Calculated properties

crystal & case & theory & remark & interfacial N–La contact density (N in the film, La in the electrode) [per nm²] & length of the shortest contact between nitrogen in the film and lanthanum in the electrode [Å] & mean contact distance d(N_film–La_electrode) [Å] & interfacial Al–Ni contact density (Al in the film, Ni in the electrode) [per nm²] & length of the shortest contact between aluminum in the film and nickel in the electrode [Å] & mean contact distance d(Al_film–Ni_electrode) [Å] \\
\hline
a shorted capacitor of wurtzite AlN (0001) between NiO2-ended LaNiO3(001) electrodes & 8 cation planes thick, cubic perovskite LaNiO3 strained to fit the film, single domain, at the interface that the polarization points away from & r²SCAN+rVV10 & not checked against measurements; an electrode reconstructed; an interface reacted & 7.2 & 2.63 & 2.90 & 4.8 & 2.78 & 2.83 \\